Calculated properties

Calculations on Fe2IrPt3Ni2 (Pmmm) with PET-OMat-S (machine-learned potential) yield an enthalpy of formation of -0.16 eV atom⁻¹.
With EAM (force field), we obtain for hexagonal close-packed aluminum a lowest Γ-point phonon frequency excluding acoustic modes (imaginary reported as negative) of 119.6 cm^-1.
Calculations on Ti2Ni2GeSi3 (Pm) (ε_[100] = +2%, uniaxial) with MACE-MPA-0 (machine-learned potential) yield a volume of 14.0 Å^3/atom.
Calculations on Zr2N2ClBr (Pmm2) (constrained to the Ti2N2ClBr lattice) with PBE+D3(BJ) (remark: without LO-TO splitting) yield a highest Γ-point phonon frequency of 775 cm^-1.
In experiments on unstrained GaN (2H, P63mc), the band gap is 3.39 eV (300 K). With PW91, we obtain for rock-salt gallium nitride (Fm-3m) (-4.5% isotropic strain within the (001) plane) a computed minimum direct band gap of 2.483 eV.
With PET-OMat-S (machine-learned potential), we obtain for Ru2NiAg (R-3m) an enthalpy of formation of 0.36 eV atom⁻¹.
Calculations on GaAlN2 (P3m1) (-1.5% (0001) biaxial strain, out-of-plane dimension fixed) with PET-OMat-S (machine-learned potential) yield an E_strain of 7.549 meV per atom and an average in-plane normal stress (+ tensile, − compressive) of -7.467 GPa.
With PBE, we obtain for cubic antiperovskite lithium oxychloride (+0.75% isotropic strain within the (111) plane) a computed VBM–CBM gap of 4.87 eV.